ThOsSi3 (space group I4mm) by r²SCAN -> density ρ 9.40 g/cm³, energy relative to competing phases -30 meV atom⁻¹, energy of cohesion 6.28 eV atom⁻¹, density of states at the Fermi energy 0.30 per eV per atom
orthorhombic caustic soda (NaOH) (space group Pnma) by r²SCAN -> density ρ 2.23 g/cm³, energy of cohesion 3.51 eV atom⁻¹ [lab value: NaOH (Cmcm): density = 2.03 g/cm³, cohesive energy = 999.75 kJ/mol, or 3.4539 eV per atom (298 K)]
hexagonal Ir1 Pt2 Sn3 Y3 (space group P-62m) by r²SCAN -> density ρ 10.36 g/cm³, energy relative to competing phases -37 meV atom⁻¹, energy of cohesion 5.64 eV atom⁻¹, density of states at the Fermi energy 0.39 per eV per atom
trigonal Ba1 Cu3 Er1 Zn1 (space group P3m1) by r²SCAN -> density ρ 7.20 g/cm³, energy relative to competing phases 54 meV atom⁻¹, density of states at the Fermi energy 0.69 per eV per atom
triclinic Br1 Ga1 Se3 Zn2 (space group P1) by LDA -> density ρ 5.28 g/cm³
orthorhombic hydrated lime (Ca(OH)2) (space group Pnma) by r2SCAN+rVV10 -> density ρ 2.54 g/cm³, energy of cohesion 4.56 eV atom⁻¹ [lab value: Ca(OH)2 (P-3m1): cohesive energy = 2097.9 kJ/mol (298 K, standard enthalpy of atomisation); Ca(OH)2 (hexagonal, P-3m1): density = 2240 kg/m³ (298 K)]
rock-salt lanthanum monosulphide by PBE -> density ρ 5.58 g/cm³, energy of cohesion 5.82 eV atom⁻¹, density of states at the Fermi energy 0.63 per eV per atom [lab value: density = 5.61 g/cm³ (x-ray), cohesive energy = 281 kcal/mol (298 K)]
YNi2Th2N5 (space group Immm) by r²SCAN -> density ρ 9.29 g/cm³, energy of cohesion 6.13 eV atom⁻¹, density of states at the Fermi energy 0.234 per eV per atom
trigonal Li3 Po8 Sc4 (space group P-3m1) by r2SCAN+rVV10 -> density ρ 7.23 g/cm³, energy relative to competing phases 21 meV atom⁻¹, energy of cohesion 3.80 eV atom⁻¹, density of states at the Fermi energy 0.19 per eV per atom
PbThF8 (space group P-4) by r2SCAN+rVV10 -> density ρ 7.84 g/cm³, energy relative to competing phases 18 meV atom⁻¹, energy of cohesion 4.93 eV atom⁻¹
ThRh (space group Cmcm) by r²SCAN -> density ρ 11.97 g/cm³, energy relative to competing phases -131 meV atom⁻¹, energy of cohesion 6.67 eV atom⁻¹, density of states at the Fermi energy 0.57 per eV per atom
ZrPSe (space group I4/mmm) by r2SCAN+rVV10 -> density ρ 6.08 g/cm³, energy of cohesion 5.27 eV atom⁻¹, density of states at the Fermi energy 0.566 per eV per atom